DFT results

Br on the S site (Br(S)) in BiSbSTe2 (space group No. 160) (substitution level 1/7) was studied in LDA (remark: doubtful: it includes the strain energy of another functional's geometry), where its substitution energy equals 0.13 eV.
Within SevenNet-0 (machine-learned potential), Ga2BAl3As6 (space group No. 157) is found to have a formation energy of -0.30 eV/atom.
Within revPBE, an atomically thin sheet of InGa2Al3Te6 (remark: doubtful: it includes the strain energy of another functional's geometry) is found to have an energy of mixing from GaAlTe2 and InAlTe2 as such sheets of -0.837 meV/atom.
Within RPBE, MgAl2 (space group I4/mmm) is found to have a density of states within about 0.4 eV of the Fermi level of 0.433 states/eV per atom.